Computed values

crystal & space group & experiment & theory & remark & E$_{form}$ [eV atom⁻¹] \\
\hline
NaZnSb & P-6m2 & - & PBEsol & - & -0.23 \\
La2ZnGe & Fm-3m & - & mBEEF & - & -0.55 \\
tetragonal LiIn$_3$Sb$_2$Te$_2$ & P-4m2 & - & PBEsol & - & -0.32 \\
monoclinic GaNbO$_4$ & C2/m & - & PBEsol & - & -2.45 \\
rhombohedral Ag$_2$Pd$_3$Sn$_2$ & R3m & - & r2SCAN+D3(BJ) & - & -0.33 \\
monoclinic ordered Ba$_{0.5}$Sr$_{0.5}$SbAs & Pm & - & PBEsol & - & -0.78 \\
orthorhombic SiS$_2$ & Fdd2 & SiS2 (Ibam): formation enthalpy -250.6 kJ/mol (298 K) & r2SCAN & - & -0.77 \\
SnGe2SiO8 & P2/m & - & PBEsol & - & -1.93 \\
orthorhombic LaPdGa$_2$Si & Imm2 & - & PET-OMat-S (machine-learned potential) & - & -0.73 \\
triclinic CaIn$_2$PbI$_5$Br & P1 & - & PBEsol & - & -1.02 \\
tetragonal ordered AlAs$_{0.5}$Sb$_{0.5}$ & I-42d & - & PBEsol & - & -0.26 \\
monoclinic Au$_3$Sn$_6$BiSb$_2$ & C2/m & - & optB86b-vdW & doubtful: it includes the strain energy of another functional's geometry & -0.10 \\
triclinic SnPb$_7$Si$_4$ & P1 & - & r2SCAN+rVV10 & doubtful: it includes the strain energy of another functional's geometry & 0.26 \\
montroydite (HgO) & Pnma & formation enthalpy -90.8 kJ/mol (298 K) & r2SCAN+D3(BJ) & - & -0.42 \\
trigonal Nb$_2$SbAu$_9$ & P-3m1 & - & TM & doubtful: it includes the strain energy of another functional's geometry & 0.16 \\
orthorhombic Cs$_2$PdS$_2$ & Immm & - & MS1 & - & -0.96 \\